Computed values

CsCuCl2 in Cmcm by DFT (PBEsol) (remark: doubtful) => directional harmonic mean hole mass ⟨1/m_h*⟩⁻¹ 2.301 m0